formula	symmetry	system	method	mean atomic volume [Å³/atom]
YBS₃	C2/m	+0.75% biaxial strain parallel to (001)	DFT (r2SCAN)	18.3